Task: estimate the transition-state theory on ωB97M-V//r²SCAN+rVV10 result for the reaction O-H* + HfCp2Me2 → O-Hf(C5H5)2Me* + CH4 (HfCp2Me2 = bis(cyclopentadienyl)dimethylhafnium) at a full inhibitor layer of (dimethylamino)trimethylsilane (bound by SiMe3(NMe2) + H* → SiC3H9* + C2H7N; 2.8 per nm²), less one molecule per cell, on amorphous SiO2 with 4.1 OH per nm² (1.45 nm² cell, gas at 10 Pa) (remark: not checked against measurements; one patch of a glass that a learned potential made; the slab has a lower form; with estimated vibrations).
Answer: log₁₀ of the net reaction rate per surface site (s⁻¹) at 150 °C, side reactions ignored -5.3, log₁₀ of the net reaction rate per surface site (s⁻¹) at 250 °C, side reactions ignored -4.7 and log₁₀ of the net reaction rate per surface site (s⁻¹) at 350 °C, side reactions ignored -4.3